First-principles data

hcp titanium, +1% axial strain in the [11̄00] direction by WC (remark: doubtful) → mean magnitude of the group velocity on the Fermi surface 2.500 10⁵ m/s
beta-IrTi [Pm3̄m, No. 221] by PW91 (remark: doubtful) → mean magnitude of the group velocity on the Fermi surface 2.853 10⁵ m/s
Pd₃Ge [Pm3̄m, No. 221] by GGA-PBE → mean magnitude of the group velocity on the Fermi surface 2.503 10⁵ m/s
AuTlAsCl [P3m1, No. 156], external pressure of 4 GPa by optB88-vdW (remark: doubtful) → mean magnitude of the group velocity on the Fermi surface 2.819 10⁵ m/s